Computed values

* cubic Ce1 F6 Tl3 in Fm-3m: PBEsol average volume per atom 22.5 A^3/atom
* monoclinic Ga1 Nb1 O4 in C2/m: PBEsol shortest O nearest-neighbour distance 1.798 Å, maximum first-shell O–neighbour separation r<sub>max</sub> 2.178 Å